formula & symmetry & case & functional & remark & result \\
\hline
AsGeNi$_{2}$Y & I4mm & - & r2SCAN meta-GGA & - & density of states within about 0.2 eV of the Fermi energy 0.437 states/eV per atom \\
Au$_{3}$In & Pm-3m & - & M06-SX & - & density of states within about 0.2 eV of the Fermi energy 0.237 states/eV per atom; average Fermi velocity 16.00 10⁵ m/s \\
AgCuIn$_{4}$ & P4/mmm & - & rMGGAC & - & density of states within about 0.2 eV of the Fermi energy 0.326 states/eV per atom \\
W2VMo & Fm-3m & on the lattice of Nb2VMo & AM05 & - & density of states within about 0.2 eV of the Fermi energy 0.470 states/eV per atom; average Fermi velocity 6.654 10⁵ m/s \\
EuOCl & R-3m & - & GGA-PBEsol & - & density of states within about 0.2 eV of the Fermi energy 1.875 states/eV per atom; spin polarization around the Fermi energy 100 %; largest on-site spin moment 6.067 μB \\
Cl$_{2}$Fe$_{2}$OS$_{2}$Sr$_{2}$ & I4/mmm & uniaxially strained by +2% along [001] & r2SCAN+rVV10 & - & density of states within about 0.2 eV of the Fermi energy 0.311 states/eV per atom; spin polarization around the Fermi energy -99.95 %; largest on-site spin moment 3.576 μB \\
NbTa$_{3}$ & Immm & at 8 GPa & r2SCAN+SOC & - & density of states within about 0.2 eV of the Fermi energy 1.231 states/eV per atom; average Fermi velocity 4.619 10⁵ m/s \\
RbRaF6 & Pm-3 & +2% uniaxial strain along [001] & r2SCAN meta-GGA & - & density of states within about 0.2 eV of the Fermi energy 1.359 states/eV per atom; strain energy E$_{s}$ 0.590 meV per atom; uniaxial tensile stress (negative in compression) 0.476 GPa \\
AlIn$_{4}$PSb$_{4}$ & R3m & - & WC & - & density of states within about 0.2 eV of the Fermi energy 0.038 states/eV per atom \\
IrTaZr$_{2}$ & P4$_{2}$/mmc & at the lattice parameters of Ti$_{2}$TaIr & vdW-DF-cx & - & density of states within about 0.2 eV of the Fermi energy 0.761 states/eV per atom \\
AuInPd$_{4}$ & C2/m & at 9 GPa & r2SCAN meta-GGA & - & density of states within about 0.2 eV of the Fermi energy 0.389 states/eV per atom \\
HfPt$_{2}$Se$_{6}$ & P-3m1 & at 8 GPa & HSE06+D3(BJ) & - & density of states within about 0.2 eV of the Fermi energy 0.100 states/eV per atom \\
Se$_{6}$SnTaTi & P3m1 & ε$_{biax}$ = +2% in the (10-10) plane, all other strains zero & r2SCAN+D3(BJ) & - & density of states within about 0.2 eV of the Fermi energy 0.341 states/eV per atom; strain energy E$_{s}$ 5.185 meV per atom; mean in-plane normal stress in the tension-positive convention 1.669 GPa \\
OSn$_{2}$ & P-3m1 & - & HSE06 hybrid DFT & - & density of states within about 0.2 eV of the Fermi energy 0.365 states/eV per atom; average Fermi velocity 10.45 10⁵ m/s \\
aluminium diboride & P6/mmm & uniaxially strained by -0.5% along [0001] & r2SCAN meta-GGA & - & density of states within about 0.2 eV of the Fermi energy 0.114 states/eV per atom; strain energy E$_{s}$ 0.299 meV per atom; uniaxial tensile stress (negative in compression) -2.527 GPa \\
LaNi$_{2}$Si$_{2}$ & I4/mmm & - & AM05+SOC & - & density of states within about 0.2 eV of the Fermi energy 0.799 states/eV per atom \\
HfN$_{2}$V & Pmmn & at the lattice parameters of HfTiN$_{2}$ & OFR2 & - & density of states within about 0.2 eV of the Fermi energy 0.592 states/eV per atom \\
FeGaInMn & Pmmm & ε$_{biax}$ = -3% in the (010) plane, all other strains zero & GGA-PBEsol & - & density of states within about 0.2 eV of the Fermi energy 0.685 states/eV per atom; average Fermi velocity 3.672 10⁵ m/s; spin polarization around the Fermi energy -52.30 %; largest on-site spin moment 2.646 μB; strain energy E$_{s}$ 28.17 meV per atom; mean in-plane normal stress in the tension-positive convention -11.53 GPa \\
PtTe5 & P2/m & +3.38% shear strain between [010] and [100] & rMS-RPBEl & - & density of states within about 0.2 eV of the Fermi energy 0.269 states/eV per atom; strain energy E$_{s}$ 3.459 meV per atom; σ$_{shear}$ 1.153 GPa \\
MoPtTaZn & Pmmm & - & MS-PBEl & - & density of states within about 0.2 eV of the Fermi energy 0.754 states/eV per atom; average Fermi velocity 3.911 10⁵ m/s \\
AgAl7 & P4/mmm & - & BEEF-vdW & doubtful & density of states within about 0.2 eV of the Fermi energy 0.383 states/eV per atom \\
BaZn2Al2 & P4/mmm & - & r2SCAN meta-GGA & - & density of states within about 0.2 eV of the Fermi energy 0.356 states/eV per atom; direction-averaged ω$_{p}$ 5.238 eV; intraband plasma energy for polarisation parallel to the basal plane 5.605 eV; intraband plasma frequency ω$_{p}$ (E ∥ c) 4.413 eV; direction-averaged resistivity scaling figure of merit (ρ$_{0λ}$) 15.22 10⁻¹⁶ Ω m²; ab-plane ρ × λ 13.45 10⁻¹⁶ Ω m² \\
AuMn$_{3}$N & Pm-3m & - & HSE06 hybrid DFT & not the ground state & density of states within about 0.2 eV of the Fermi energy 0.152 states/eV per atom; spin polarization around the Fermi energy -19.91 %; largest on-site spin moment 3.719 μB \\
Ga$_{2}$Se$_{2}$Te & Immm & - & GGA-PBEsol & doubtful & density of states within about 0.2 eV of the Fermi energy 0.393 states/eV per atom \\